r2SCAN meta-GGA run on ZnCa4 in P-42_1c, #114 finished: lightness (L*) = 88, CIELAB red-green coordinate a* = 1, CIE 1976 b* coordinate = 6, CIELAB chroma C* = 6